orthorhombic Ti₃Rh₄Si in #51 / r2SCAN / Ti–Rh nearest-neighbor distance 2.59 angstrom / Rh–Si nearest-neighbor distance 2.63 angstrom
tetragonal KZn₂AcF₈ in #82 / r2SCAN / Zn–F nearest-neighbor distance 1.91 angstrom / Ac–F nearest-neighbor distance 2.50 angstrom / K–F nearest-neighbor distance 2.66 angstrom
monoclinic Rb₂Y₂PaSe₆ in #12 / r2SCAN+rVV10 / Pa–Se nearest-neighbor distance 2.87 angstrom / Y–Se nearest-neighbor distance 2.87 angstrom / Rb–Se nearest-neighbor distance 3.43 angstrom
orthorhombic Ta₃W₂Mo in #65 / r2SCAN / Ta–Mo nearest-neighbor distance 2.78 angstrom / Ta–W nearest-neighbor distance 2.79 angstrom